First-principles data

thermal ALD of TiSi on Si-terminated TiSi(210) (axes b < c < a) from TiCl4, then Si2Cl6, then H2, doses: 10 Pa for 2 s then 100 Pa for 10 s then 100 Pa for 10 s, with 5 s purges; a mean-field microkinetic model on r2SCAN+rVV10//rev-vdW-DF2 (worse than guessing on published processes) (remark: this model missed its lab check; no growth of TiSi; that may be false, as this functional puts deposition too far uphill; not yet steady); net Si atom uptake per ALD cycle at 200 °C: 0.00 atoms/nm²; net Ti atom uptake per ALD cycle at 200 °C: 0.00 atoms/nm²
beta-trisilicon tetranitride, Re substituting for Si, net magnetization 2 μB (q = +1), 1 μB (q = 0); DD-r2SCAN (remark: such values missed their lab check); vertical PL energy, conduction band electron captured by the defect at q = +1: 3.58 eV; E_opt (vertical), electron photoionization to the conduction band from charge 0: 4.88 eV; vertical emission energy for recombination of a valence band hole with the defect in charge state 0: 2.07 eV; vertical optical ionization energy, hole to the valence band, initial charge state +1: 3.37 eV